DFT results

1. reaction HI* → H* + I* on Ru(0001) precovered with 1.9 chd per nm², 1.59 nm² cell, chd: 1,3-cyclohexadiene: harmonic transition-state theory on optB88-vdW//rev-vdW-DF2 (remark: the same calculation in rev-vdW-DF2 missed its lab check on clean surfaces' barriers; the saddle is mainly another motion than the bond's breaking) log10 k_f(200 °C) in s⁻¹ 13.0, log10 k_f(300 °C) in s⁻¹ 13.1, log10 k_f(400 °C) in s⁻¹ 13.1, log10 of the reverse rate constant in s⁻¹ at 300 °C, per site at unit coverages -6.6
2. breakdown of CHCHCHCHC already adsorbed on platinum (111) into CHCHCHC* and CH*: harmonic transition-state theory on optB88-vdW//rev-vdW-DF2 (remark: the same calculation in rev-vdW-DF2 missed its lab check on barriers) log10 k_f(200 °C) in s⁻¹ 0.4, log10 k_f(300 °C) in s⁻¹ 2.7, log10 k_f(400 °C) in s⁻¹ 4.3, log10 of the reverse rate constant in s⁻¹ at 300 °C, per site at unit coverages 1.3
3. the reaction Rh(MeCp)(chd)* → Rh(chd)* + (MeCp)* on Rh(211) precovered with 7.9 O per nm², 1.78 nm² cell, chd: 1,3-cyclohexadiene: harmonic transition-state theory on rev-vdW-DF2 (remark: this method missed its lab check on clean surfaces' barriers; the layer rearranges into a higher form than its reference, and a lower one may exist; an adsorbate's ring lies on the surface, and has nearly left its metal; may be too fast, as any rise to the separated fragments isn't counted) log10 k_f(200 °C) in s⁻¹ 10.4, log10 k_f(300 °C) in s⁻¹ 10.9, log10 k_f(400 °C) in s⁻¹ 11.3
4. reaction Ir(Me-amd)(CO)2* + O* → Ir(CH3NC(CH3)NCH2)(CO)2* + OH* on Ir(111) precovered with 7.4 O per nm², 1.61 nm² cell, Me-amd: N,N'-dimethylacetamidinate: harmonic transition-state theory on RPBE//rev-vdW-DF2 (remark: may be too fast, as any rise to the separated fragments isn't counted) log₁₀(k_1/s⁻¹), forward step, per site with θ = 1 for each adsorbed reactant, T = 200 °C 10.6, log₁₀(k_1/s⁻¹), forward step, per site with θ = 1 for each adsorbed reactant, T = 300 °C 11.3, log₁₀(k_1/s⁻¹), forward step, per site with θ = 1 for each adsorbed reactant, T = 400 °C 11.9
5. SiI2CH2CHCH2* → CH2CHCH2* + SiI2* on Co/Si-terminated CoSi2(110): harmonic transition-state theory on rev-vdW-DF2 (remark: this method missed its lab check on barriers; no saddle, and the path may rise further) log10 k_f(200 °C) in s⁻¹ 2.6, log10 k_f(300 °C) in s⁻¹ 4.7, log10 k_f(400 °C) in s⁻¹ 6.1
6. decomposition of CH2OH* to CH2* + OH* on D0₂₃-structured (I4/mmm) ZrAl3(110) with Al termination: harmonic transition-state theory on RPBE//rev-vdW-DF2 log10 k_f(200 °C) in s⁻¹ 6.5, log10 k_f(300 °C) in s⁻¹ 7.8, log10 k_f(400 °C) in s⁻¹ 8.7, log10 of the reverse rate constant in s⁻¹ at 300 °C, per site at unit coverages -8.5
7. MoO2Cl2* → MoO2Cl* + Cl* on Mo(321) precovered with 12.6 NH/nm², periodic surface cell of 1.11 square nanometres: harmonic transition-state theory on RPBE//rev-vdW-DF2 (remark: a bond is so stretched that an adsorbate may be little more than its pieces; it may split as it lands; the saddle has no imaginary mode on a rigid slab; may be too fast, as any rise to the separated fragments isn't counted) log10 k_f(200 °C) in s⁻¹ 12.9, log10 k_f(300 °C) in s⁻¹ 12.8, log10 k_f(400 °C) in s⁻¹ 12.7
8. Ta(CH3O)4(NH)* dissociation to Ta(CH3O)4N* + H* over ε-TaN(10-11) with N termination: harmonic transition-state theory on rev-vdW-DF2 (remark: this method missed its lab check on barriers) log10 k_f(200 °C) in s⁻¹ 5.1, log10 k_f(300 °C) in s⁻¹ 6.6, log10 k_f(400 °C) in s⁻¹ 7.6, log10 of the reverse rate constant in s⁻¹ at 300 °C, per site at unit coverages -2.1
9. surface dissociation step CHC* + * → C2* + H* on Al/Ru-terminated RuAl(110): harmonic transition-state theory on RPBE//rev-vdW-DF2 log10 k_f(200 °C) in s⁻¹ 2.0, log10 k_f(300 °C) in s⁻¹ 4.0, log10 k_f(400 °C) in s⁻¹ 5.5, log10 of the reverse rate constant in s⁻¹ at 300 °C, per site at unit coverages 6.4
10. reaction Ni(cyclo[C(CHCH3)CHCHCHCH])* → Ni* + cyclo[C(CHCH3)CHCHCHCH]* on Ni/Si-terminated NiSi(010) (axes b < a < c): harmonic transition-state theory on rev-vdW-DF2 (remark: this method missed its lab check on barriers; a bond is so stretched that an adsorbate may be little more than its pieces; the barrier may be far too high, as the path may not begin at the reactant's lowest pose; the path may not begin at the reactant's pose) log10 k_f(200 °C) in s⁻¹ 3.1, log10 k_f(300 °C) in s⁻¹ 4.7, log10 k_f(400 °C) in s⁻¹ 5.9
11. reaction HF* → F* + H* on Ru/Si-terminated CsCl-type RuSi(110) precovered with 14.4 F per nm², periodic surface cell of 0.97 square nanometres: harmonic transition-state theory on optB88-vdW//rev-vdW-DF2 (remark: the same calculation in rev-vdW-DF2 missed its lab check on clean surfaces' barriers; the surface itself rearranges; the layer rearranges into a lower form than its reference; an adsorbed state may be short-lived; the layer has a lower arrangement that the search missed; counts from the reactant's rearranged layer; the search may have missed a lower arrangement of the layer; may include a further rebuilding of the surface; the layer is metastable) log10 k_f(200 °C) in s⁻¹ -2.4, log10 k_f(300 °C) in s⁻¹ 0.3, log10 k_f(400 °C) in s⁻¹ 2.2
12. reaction Al(hfac)I* → Al(hfac)* + I* on Al/Cu-terminated η2-CuAl(001) (axes b < c < a), hfac: hexafluoroacetylacetonate: harmonic transition-state theory on rev-vdW-DF2 (remark: this method missed its lab check on barriers) log10 k_f(200 °C) in s⁻¹ 8.3, log10 k_f(300 °C) in s⁻¹ 9.1, log10 k_f(400 °C) in s⁻¹ 9.6, log10 of the reverse rate constant in s⁻¹ at 300 °C, per site at unit coverages 11.1
13. reaction Ni(CH2CHCH2)(Cp)* → Ni(cyclo[CCHCHCHCH])(CH2CHCH2)* + H* on Al-terminated NiAl(100): harmonic transition-state theory on optB88-vdW//rev-vdW-DF2 (remark: the same calculation in rev-vdW-DF2 missed its lab check on barriers) log10 k_f(200 °C) in s⁻¹ 2.0, log10 k_f(300 °C) in s⁻¹ 4.0, log10 k_f(400 °C) in s⁻¹ 5.4, log10 γ at 300 °C, γ = reaction probability per gas-surface collision 0.0
14. reaction O2* → 2 O* on Si-terminated Mo3Si(110) precovered with 17.0 O per nm², periodic surface cell of 1.35 square nanometres: harmonic transition-state theory on optB88-vdW//rev-vdW-DF2 (remark: the same calculation in rev-vdW-DF2 missed its lab check on clean surfaces' barriers; the surface itself rearranges; the layer rearranges into a lower form than its reference; an adsorbed state may be short-lived; it may split as it lands; the layer has a lower arrangement that the search missed; counts from the reactant's rearranged layer; the search may have missed a lower arrangement of the layer; may include a further rebuilding of the surface) log10 k_f(200 °C) in s⁻¹ 8.1, log10 k_f(300 °C) in s⁻¹ 9.0, log10 k_f(400 °C) in s⁻¹ 9.6
15. reaction Hf(MeCp)2* → Hf(MeCp)* + (MeCp)* on Si-terminated HfSi(210) (axes b < c < a): harmonic transition-state theory on optB88-vdW//rev-vdW-DF2 (remark: the same calculation in rev-vdW-DF2 missed its lab check on barriers) log10 k_f(200 °C) in s⁻¹ 5.4, log10 k_f(300 °C) in s⁻¹ 6.8, log10 k_f(400 °C) in s⁻¹ 7.8, log10 of the reverse rate constant in s⁻¹ at 300 °C, per site at unit coverages 4.2
16. decomposition of adsorbed CCHCHCHC to adsorbed CCHCCHC and adsorbed H on silicon-terminated TiSi(210) (indexed with b < c < a): harmonic transition-state theory on r²SCAN+rVV10//rev-vdW-DF2 (remark: the same calculation in rev-vdW-DF2 missed its lab check on barriers) log10 k_f(200 °C) in s⁻¹ 2.1, log10 k_f(300 °C) in s⁻¹ 4.1, log10 k_f(400 °C) in s⁻¹ 5.4, log10 of the reverse rate constant in s⁻¹ at 300 °C, per site at unit coverages 6.0
17. the reaction CH2CHNCH2* → CH2NCHCH* + H* on Al-terminated Ni2Al3(10-11): harmonic transition-state theory on rev-vdW-DF2 (remark: this method missed its lab check on barriers) log10 k_f(200 °C) in s⁻¹ 1.1, log10 k_f(300 °C) in s⁻¹ 3.2, log10 k_f(400 °C) in s⁻¹ 4.7, log10 of the reverse rate constant in s⁻¹ at 300 °C, per site at unit coverages 4.2, log10 γ at 300 °C, γ = reaction probability per gas-surface collision 0.0
18. the reaction Cu(hfac)(vtms)* → Cu(vtms)* + hfac* on Al-terminated θ-CuAl2(001) precovered with 1.6 CH3CH(CH2)CH3 per nm², 1.83 nm² cell, hfac: hexafluoroacetylacetonate, vtms: vinyltrimethylsilane, SiC5H12: harmonic transition-state theory on RPBE//rev-vdW-DF2 (remark: the layer has a lower arrangement that the search missed; may be too fast, as any rise to the separated fragments isn't counted) log10 k_f(200 °C) in s⁻¹ 9.2, log10 k_f(300 °C) in s⁻¹ 9.8, log10 k_f(400 °C) in s⁻¹ 10.3, log10(s_r) at 300 °C, with s_r the reactive sticking coefficient without blocking by the layer -1.2
19. formation of Co(PF3)4* and H* from CoH(PF3)4* on the Co/Si-terminated CoSi(100) slab with N(CH3)2 preadsorbed at a surface density of 2.6 nm⁻², periodic surface cell of 1.56 square nanometres: harmonic transition-state theory on r²SCAN+rVV10//rev-vdW-DF2 (remark: the same calculation in rev-vdW-DF2 missed its lab check on clean surfaces' barriers; it may split as it lands; the slab's lower magnetic state isn't used; may be too fast, as any rise to the separated fragments isn't counted) log10 k_f(200 °C) in s⁻¹ 9.5, log10 k_f(300 °C) in s⁻¹ 10.1, log10 k_f(400 °C) in s⁻¹ 10.6
20. the reaction Ti(N(CH3)2)4* → Ti(CH3NCH2)(N(CH3)2)3* + H* on Si-terminated C54-TiSi2(111) precovered with 5.5 I per nm², 1.82 nm² cell: harmonic transition-state theory on RPBE//rev-vdW-DF2 (remark: the barrier may be too high, as the path starts above the reactants' lowest state; may be too fast, as any rise to the separated fragments isn't counted; the reactant is unbound in this method, so this means little) log10 k_f(200 °C) in s⁻¹ 2.5, log10 k_f(300 °C) in s⁻¹ 4.1, log10 k_f(400 °C) in s⁻¹ 5.3
21. RhF6* → RhF5* + F* step on RhSi(011) with Si termination, MnP prototype, axes b < a < c, and 12.6 H per nm² preadsorbed, periodic surface cell of 1.58 square nanometres: harmonic transition-state theory on rev-vdW-DF2 (remark: this method missed its lab check on clean surfaces' barriers; it may split as it lands; may be too fast, as any rise to the separated fragments isn't counted) log10 k_f(200 °C) in s⁻¹ 11.0, log10 k_f(300 °C) in s⁻¹ 11.3, log10 k_f(400 °C) in s⁻¹ 11.5
22. SiCH3* decomposition to CH3* + Si* on the mixed Si–Ti termination of Ti5Si3(0001): harmonic transition-state theory on RPBE//rev-vdW-DF2 (remark: the program warned about an electronic state; the barrier may be too low, as DFT didn't follow the whole path) log10 k_f(200 °C) in s⁻¹ 2.4, log10 k_f(300 °C) in s⁻¹ 4.3, log10 k_f(400 °C) in s⁻¹ 5.7, log10 of the reverse rate constant in s⁻¹ at 300 °C, per site at unit coverages 1.8
23. decomposition of adsorbed HI to H and I adatoms on Si-terminated tetragonal-phase WSi2(112) already carrying 4.8 Cl adatoms per square nanometer, periodic surface cell of 1.24 square nanometres: harmonic transition-state theory on r²SCAN+rVV10//rev-vdW-DF2 (remark: the same calculation in rev-vdW-DF2 missed its lab check on clean surfaces' barriers) log10 k_f(200 °C) in s⁻¹ 9.1, log10 k_f(300 °C) in s⁻¹ 9.6, log10 k_f(400 °C) in s⁻¹ 10.0
24. the reaction Hf(NH2)(HF)F3* → Hf(NH2)F3* + HF* on Hf/N-terminated HfN(100): harmonic transition-state theory on RPBE//rev-vdW-DF2 (remark: freeing the products takes more than this barrier; a reactant or product has no intact minimum) log10 k_f(200 °C) in s⁻¹ 11.6, log10 k_f(300 °C) in s⁻¹ 11.8, log10 k_f(400 °C) in s⁻¹ 12.0
25. the reaction AlI3* → AlI2* + I* on Al/Co-terminated CoAl(110) precovered with 3.3 I per nm², 0.91 nm² cell: harmonic transition-state theory on RPBE//rev-vdW-DF2 (remark: may be too fast, as any rise to the separated fragments isn't counted) log10 k_f(200 °C) in s⁻¹ 10.1, log10 k_f(300 °C) in s⁻¹ 10.5, log10 k_f(400 °C) in s⁻¹ 10.9, log10(s_r) at 300 °C, with s_r the reactive sticking coefficient without blocking by the layer -0.1
26. SiH2I2(ads) → SiH2I(ads) + I(ads) on MoSi2(112) (tetragonal, Si termination, Cl precoverage 8.1 nm⁻²), periodic surface cell of 1.24 square nanometres: harmonic transition-state theory on optB88-vdW//rev-vdW-DF2 (remark: the same calculation in rev-vdW-DF2 missed its lab check on clean surfaces' barriers; the surface itself rearranges; the layer has a lower arrangement that the search missed; the layer rearranges into a higher form than its reference, and a lower one may exist; may include a further rebuilding of the surface; the barrier may be too low, as DFT didn't follow the whole path) log10 k_f(200 °C) in s⁻¹ -11.5, log10 k_f(300 °C) in s⁻¹ -7.3, log10 k_f(400 °C) in s⁻¹ -4.3